Simulation summary

Formula	System	Method	Remark	Si 2p binding energy shift with respect to the same atom without the defect [eV]
Si(001)–SiO₂ interface model 2	Si atom (bonded to 1 O at 1.61 Å, 1 Cl at 2.26 Å and 2 Si at 2.39 to 2.40 Å; bonded to the added Cl; 1.5 Å into the Si from the interface) at a regular Si-Si bond with added Cl (charge +1; 1.5 Å into the Si from the interface) in a stack	HSE06 ΔSCF	atoms' shifts narrowly missed their lab check; one small model of the interface; the named bond stays whole, and another breaks; the frozen core made Si's shifts 12% too large in test molecules	0.83